Computed values

Pr₂PbN in P6₃/mmc, #194 by PBEsol, Reuss's bound at 300 K -> PBEsol Reuss bulk modulus KR at 300 K 77 GPa